Computed values

Compound; Case; Method; Remark; Result
TiN(111), with a full layer of O in the places of the next N, and H on one O in three, carrying the product of O-H* + WF6 → O-WF5* + HF; H2 adsorbed, 0.93 nm² cell; rev-vdW-DF2//r2SCAN+rVV10; not checked against measurements; adsorption energy for molecular (undissociated) adsorption, negative if favourable -0.10 eV
hydroxylated monoclinic HfO2(-111), with 2.3 terminal OH and 2.3 bridging OH per nm²; "reaction BuSH → SBu* + H* (by S-H scission; BuSH = butanethiol), 1.31 nm² cell, gas at 10 Pa"; transition-state theory on ωB97M-V//r2SCAN+rVV10; "r2SCAN+rVV10 missed its lab check on sticking probabilities; with estimated vibrations"; log10 k_fwd (k_fwd in s⁻¹, adsorbed reactant) at 250 °C 11.3
model of the native oxide film on cobalt, wurtzite CoO(0001) with bridging OH at a surface density of 5.7 nm⁻²; "reaction Ru(cymene)(chd) → C16H21Ru* + H* (by C-H scission, and then H2O leaves to the gas, taking the surface's OH with it; Ru(cymene)(chd) = (1,3-cyclohexadiene)(p-cymene)ruthenium), simulation cell cross-section 1.40 nm²"; rev-vdW-DF2//r2SCAN+rVV10; "r2SCAN+rVV10 missed its lab check on barriers; a lower path may exist; this method nearly closes the oxide's gap"; "activation energy from the adsorbed state 1.23 eV; apparent barrier (transition state vs. separated reactants) 0.27 eV"
clean tungsten (110) surface; "bis(ethylbenzene)molybdenum adsorbed on a full inhibitor layer of aniline (bound by aniline → C6H6N* + ½ H2; 2.7 per nm²), less one molecule per cell,, 10 Pa gas pressure, 1.48 nm² cell"; transition-state theory on r2SCAN+rVV10; "not checked against measurements; a structure isn't fully relaxed; crowded by its periodic images; with estimated vibrations"; log10(equilibrium coverage) of the molecularly adsorbed species at 250 °C, as a fraction of sites and with reactions neglected -5.2
dehydrated surface of amorphous SiO2 bearing strained, exposed Si centers and 1.4 free OH groups per square nanometer; "reaction Ru(EtCp)2 → RuC14H17* + H* (Ru(EtCp)2 = bis(ethylcyclopentadienyl)ruthenium) at a full inhibitor layer of butanethiol (bound by BuSH → C4H9S* + H*; 0.7 per nm²), simulation cell cross-section 1.45 nm²"; r2SCAN+rVV10; "not checked against measurements; from a constrained structure, not a true saddle; one patch of a glass that a learned potential made; the slab has a lower form"; "apparent barrier (transition state vs. separated reactants) 1.07 eV; activation energy from the adsorbed state 2.05 eV"
native oxide of tungsten, modeled as amorphous WO3 with 4.1 OH per nm²; "reaction O-[C5H13O2Si]* + HfCl4 → O-HfCl3* + [C5H13O2Si]Cl at a full inhibitor layer of trimethoxy(propyl)silane (bound by Si(nPr)(OMe)3 + H* → SiC5H13O2* + CH4O; 2.0 per nm²), 10 Pa gas pressure, 1.46 nm² cell"; transition-state theory on HSE06-D3(BJ)//r2SCAN+rVV10; "not checked against measurements; from a constrained structure, not a true saddle; one patch of a glass that a learned potential made; with estimated vibrations"; log10 k_fwd (k_fwd in s⁻¹, adsorbed reactant) at 250 °C -10.8
hydroxylated monoclinic ZrO2(-111), with 4.5 bridging OH per nm², carrying the product of O-H* + Ru(cymene)(chd) → O-Ru(cymene)(chd·H)*; reaction Ru(cymene)(chd·H)* + H2 → RuH(cymene)* + chd·H2, 10 Pa gas pressure, 1.33 nm² cell; transition-state theory on r2SCAN+rVV10; "not checked against measurements; a lower path may exist"; "log10 of net reaction events per site per second at 150 °C, disregarding competing reactions -9.6; log10 of net reaction events per site per second at 250 °C, disregarding competing reactions -6.2; log10 of net reaction events per site per second at 350 °C, disregarding competing reactions -4.0; log10 of net reaction events per site per second at 450 °C, disregarding competing reactions -2.5"
amorphous MoO3, OH coverage 4.1 nm⁻² (native MoOx model); "reaction Hf(MeCp)2Me2 → C14H19Hf* + H* (by C-H scission; Hf(MeCp)2Me2 = dimethylbis(methylcyclopentadienyl)hafnium), simulation cell cross-section 1.46 nm²"; HSE06-D3(BJ)//r2SCAN+rVV10; "not checked against measurements; one patch of a glass that a learned potential made"; adsorbed-product state energy with respect to the isolated reactants -1.66 eV
clean copper (100) surface; "reaction [C4H9S]* + Ru(tmm)(CO)3 → [C4H9S]Ru(tmm)(CO)2* + CO (Ru(tmm)(CO)3 = tricarbonyl(trimethylenemethane)ruthenium) at a full inhibitor layer of butanethiol (bound by BuSH → C4H9S* + ½ H2; 5.9 per nm²), 10 Pa gas pressure, 1.01 nm² cell"; transition-state theory on optB88-vdW//r2SCAN+rVV10; "not checked against measurements; from a constrained structure, not a true saddle; the final products' energy is unknown; with estimated vibrations"; "log10 of net reaction events per site per second at 150 °C, disregarding competing reactions -71.1; log10 of net reaction events per site per second at 250 °C, disregarding competing reactions -57.7; log10 of net reaction events per site per second at 350 °C, disregarding competing reactions -48.5"
ruthenium (0001) with 100% of its fcc hollows filled by adsorbed H; methoxo(methyl)bis(methylcyclopentadienyl)hafnium adsorbed, 10 Pa gas pressure, 1.01 nm² cell; transition-state theory on optB88-vdW//r2SCAN+rVV10; "not checked against measurements; another reaction may be faster; crowded by its periodic images"; log10(equilibrium coverage) of the molecularly adsorbed species at 250 °C, as a fraction of sites and with reactions neglected -5.8
clean cobalt (0001) surface; "reaction Ru(tmm)(CO)3 → C7H5O3Ru* + H* (by C-H scission; Ru(tmm)(CO)3 = tricarbonyl(trimethylenemethane)ruthenium) at a full inhibitor layer of butylphosphonic acid (bound by BuPO3H2 → PC4H10O3* + ½ H2; 5.4 per nm²), simulation cell cross-section 1.47 nm²"; optB88-vdW//r2SCAN+rVV10; "not checked against measurements; from a constrained structure, not a true saddle; the inhibitors move aside, over an unknown barrier"; "apparent barrier (transition state vs. separated reactants) 7.72 eV; activation energy from the adsorbed state 8.18 eV; ΔETS = ETS(with inhibitor) − ETS(without inhibitor), best site on each surface 9.69 eV"
bare TaN(100), cubic phase, distorted; MoOCl4 adsorbed, simulation cell cross-section 1.54 nm²; optB88-vdW//r2SCAN+rVV10; "not checked against measurements; a bond of the adsorbed molecule is much longer than in the gas; a structure isn't fully relaxed; its electronic state is in doubt; the ideal slab's distortion is peculiar to this cell"; adsorption energy for molecular (undissociated) adsorption, negative if favourable -6.91 eV
clean rhodium (111) surface; inhibitor layer of butanethiol (bound by BuSH → C4H9S* + ½ H2), simulation cell cross-section 0.99 nm²; rev-vdW-DF2//r2SCAN+rVV10; "r2SCAN+rVV10 missed its lab check on layers' densities and losses; its electronic state is in doubt"; saturation coverage, until sites run out or further molecules gain over 2.0 eV less than the first 7.0 molecules per nm²
clean iridium (111) surface; "HfCl4 adsorbed on a full inhibitor layer of (dimethylamino)trimethylsilane (bound by SiMe3(NMe2) → SiC5H14N* + ½ H2; 1.9 per nm²), simulation cell cross-section 1.59 nm²"; r2SCAN+rVV10; "not checked against measurements; the inhibitors move aside, over an unknown barrier"; adsorption energy for molecular (undissociated) adsorption, negative if favourable -1.14 eV
clean molybdenum (110) surface; "reaction MoCl5 → MoCl4* + Cl* at a full inhibitor layer of octylphosphonic acid (bound by OctPO3H2 → PC8H18O3* + ½ H2; 5.9 per nm²), simulation cell cross-section 1.54 nm²"; r2SCAN+rVV10; "not checked against measurements; from a constrained structure, not a true saddle"; apparent barrier (transition state vs. separated reactants) 6.78 eV
NH2- and H-passivated Si(100)-(2×1) with one of each on every dimer and the NH2 groups lined up on a single side of the row; reaction N-H* + RuO4 → N-RuO3(OH)*, 10 Pa gas pressure, 1.18 nm² cell; transition-state theory on HSE06-D3(BJ)//r2SCAN+rVV10; "r2SCAN+rVV10 missed its lab check on sticking probabilities; a lower, reacted state exists; an electron probably moves on adsorption; its electronic state is in doubt; the product can fall back, so it assumes a further step that takes 1 s; with estimated vibrations"; "log10 of net reaction events per site per second at 150 °C, disregarding competing reactions -16.4; log10 of net reaction events per site per second at 250 °C, disregarding competing reactions -15.8; log10 of net reaction events per site per second at 350 °C, disregarding competing reactions -15.4; log10 of net reaction events per site per second at 450 °C, disregarding competing reactions -15.1"